First-principles data

HSE06 hybrid DFT predicts that a Sb substitutional on Te (SbTe) in Cd5S2Se2Te in Cm (1 in 4) has a calculated gap between the highest occupied and lowest unoccupied levels of 0.000 eV.
GGA-PBEsol gives Rh3Pt7 in C2/m a calculated band gap of 0.00 eV.
r2SCAN meta-GGA predicts that CsLiCdTe2 in I-4m2 has an atomic volume of 34.5 Å³/atom.
TM gives a neutral Cu-site vacancy (VCu) (next to 8 Al and 2 Ir) in RuIrCu2Al8 in P422 (48-atom cell, from the pure elements) (remark: doubtful: it includes the strain energy of another functional's geometry) an E_f of 1.31 eV.